According to r2SCAN+rVV10 with PBEsol's Born charges and ε∞, TiO2 (anatase, 8 f.u. cell, 3 Te in place of Ti) (one SQS supercell relaxed to zero stress, P1 symmetry, parent anatase axes, a ≤ b, clamped single-domain response at 0 K) (remark: this method missed its lab check; the anatase cell is partly reconstructed; the cell is polar, so this may be a frozen ferroelectric's response) has a secant permittivity along c between ±1 MV/cm of 48.7, an electric polarisation induced by a 1 MV/cm field in the less polarisable sense of the c axis of 4.03 μC/cm2, a U_stored (1 MV/cm, E ∥ c, stiffer polarity) of 1.97 J/cm³, a ΔP_c at 1 MV/cm (E ∥ c, softer sense) of 4.42 μC/cm2 and a c-axis energy storage density (ESD) at 1 MV/cm for the softer polarity of 2.26 J/cm³.
At the LDA level, Sr3Ti2O7 (Ruddlesden-Popper) (stress-free, space group I4/mmm, the ideal Ruddlesden-Popper cell's axes a ≤ b, single domain at 0 K and fixed strain) (remark: the same calculation in r2SCAN+rVV10 missed its lab check) shows a relative permittivity ε_r in the b direction from the D–E chord between ±1 MV/cm of 106, an induced polarization ΔP along b at E = 1 MV/cm of 9.28 μC/cm2 and a dielectric energy density at an applied field of 1 MV/cm in the b direction of 4.35 J/cm³.